DFT results

1. hydroxylated wurtzite ZnO(0001) (5.6 bridging OH/nm²), surface Zn atom (bonded to 4 O; 1.2 Å below the adsorbate-free surface's top heavy atom; one of 3 alike) beside reacted SiHCl3 (split into Cl2HSi (on O) and Cl (on Zn)), θ = 0.92 nm⁻²: PBEsol ΔSCF on r²SCAN+rVV10 geometries (remark: its lab check passed, but had no case like this; the slab has an unscreened polarization field; the slab's own field lowers the top's lines by roughly 0.2 eV against the substrate's; other products may be lower) XPS chemical shift of Zn 2p3/2 from the substrate component 0.45 eV